Computed values

Calculations on monoclinic Nb₅C₂N₃ (Cm) with r2SCAN+D3(BJ) yield a density of states within about 0.4 eV of the Fermi level of 0.423 states/eV per atom. With WC, we obtain for NbCo3 (P63/mmc) a density of states within about 0.4 eV of the Fermi level of 1.117 states/eV per atom. With DFT-PBE, we obtain for a neutral O vacancy in Li2CuO2 (Immm) (25-atom cell) (remark: doubtful) a density of states within about 0.4 eV of the Fermi level of 0.328 states/eV per atom. Calculations on As substituting for Se in Cd2SSe (R-3m) (1 in 7) with DFT-PBE (remark: doubtful) yield a density of states within about 0.4 eV of the Fermi level of 0.235 states/eV per atom. Calculations on Ge_Sb (next to 6 Sb) in rhombohedral BiSb₃ (R3m) (1 in 21) with DFT-PBE yield a density of states within about 0.4 eV of the Fermi level of 0.224 states/eV per atom. With DFT-r2SCAN, we obtain for tetragonal Hf₄N₃ (I4/mmm) a density of states within about 0.4 eV of the Fermi level of 0.418 states/eV per atom. Calculations on As_Si (next to 6 Co and 3 Ti) in hexagonal TiCoSi (P-62m) (16.7% As) with DFT-PBEsol yield a density of states within about 0.4 eV of the Fermi level of 0.757 states/eV per atom. With DFT (LDA), we obtain for tetragonal Nb₃Sb (P4₂/mmc) (under -2.4% of biaxial strain in the (001) plane) a density of states within about 0.4 eV of the Fermi level of 0.553 states/eV per atom. Calculations on Sb substituting for S in a sheet of Nb2CS2 (12.5% Sb) with DFT-PBEsol yield a density of states within about 0.4 eV of the Fermi level of 0.296 states/eV per atom. Calculations on Ag_Ni in monoclinic PdNi (C2/m) (5.56% Ag) with DFT-PBEsol yield a density of states within about 0.4 eV of the Fermi level of 1.430 states/eV per atom, a spin polarisation near the Fermi level of -58.63 %, a net spin moment of the cell of 18.06 μB and a largest spin moment on one atom of 0.832 μB. With vdW-DF, we obtain for cubic NiCuSi (F-43m) a density of states within about 0.4 eV of the Fermi level of 0.468 states/eV per atom. With DFT-r2SCAN, we obtain for Mg_Ti in orthorhombic Ti₂WSi₆ (C222) (1 in 8) a density of states within about 0.4 eV of the Fermi level of 0.291 states/eV per atom. Calculations on Ge substituting for As in NaSn2As2 (R-3m) (1 in 14) with DFT (LDA) yield a density of states within about 0.4 eV of the Fermi level of 0.304 states/eV per atom. Calculations on cubic Sr₂TaTiO₆ (Fm-3m) with MS2 yield a density of states within about 0.4 eV of the Fermi level of 0.204 states/eV per atom. With DFT-PBE, we obtain for trigonal ordered Zr₀.₅Hf₁.₅AlN (P3m1) a density of states within about 0.4 eV of the Fermi level of 0.342 states/eV per atom. With GFN1-xTB (tight binding), we obtain for Pt_Ti⁰ in trigonal Ti₂Pt₃Se₁₀ (P-3m1) (45-atom cell) a density of states within about 0.4 eV of the Fermi level of 0.595 states/eV per atom. Calculations on Nb3WS4Se4 (Cm) with DFT-PBE (remark: doubtful) yield a density of states within about 0.4 eV of the Fermi level of 0.597 states/eV per atom. With DFT-PBEsol, we obtain for V_Ag⁰ (site 6 of 10) in monoclinic Ag₁₀Cu₂Sn₃Sb (Pm) (32-atom cell) a density of states within about 0.4 eV of the Fermi level of 0.283 states/eV per atom. With DFT-r2SCAN, we obtain for orthorhombic CoB (cobalt monoboride) (Pnma) a density of states within about 0.4 eV of the Fermi level of 0.276 states/eV per atom. Calculations on monoclinic La₂Pt₃AuSn₂Si₂ (C2) with DFT-PBEsol yield a density of states within about 0.4 eV of the Fermi level of 0.484 states/eV per atom. With DFT-PBE, we obtain for hexagonal TaCrN₂ (P-6m2) a density of states within about 0.4 eV of the Fermi level of 0.586 states/eV per atom, a spin polarisation near the Fermi level of 53.17 % and a largest spin moment on one atom of 0.713 μB. With DFT-PBEsol, we obtain for Co3Ag3Sn2 (Pmm2) a density of states within about 0.4 eV of the Fermi level of 1.007 states/eV per atom, a spin polarisation near the Fermi level of -58.71 % and a largest spin moment on one atom of 1.389 μB. With DFT-PBE, we obtain for rock-salt yttrium monoantimonide (Fm-3m) a density of states within about 0.4 eV of the Fermi level of 0.156 states/eV per atom. With RPBE, we obtain for face-centered cubic elemental ruthenium a density of states within about 0.4 eV of the Fermi level of 1.058 states/eV per atom.